Computed values

Compound	Symmetry	Theory	Volume [Å³ per atom]
D8m W5Si3	-	DFT-PBE	15
VSbO3	R-3, no. 148	DFT (r2SCAN)	16